First-principles data

According to hybrid DFT (HSE06), the F_O-Mg_Ti complex in anatase TiO2 (I41/amd) (charge 0, spin 1/2, about C2v symmetry, nucleus: Mg with 5 O at 2.03 to 2.17 Å and 1 F at 2.08 Å, part of the defect, 2.17 Å from the atom with the most spin) (remark: this charge is never the stable one; the isotropic part lacks core polarization) has a ²⁵Mg isotropic hyperfine coupling constant of 1.51 MHz and an axial component b of the ²⁵Mg hyperfine tensor (A∥ = A_iso + 2b) of -0.26 MHz.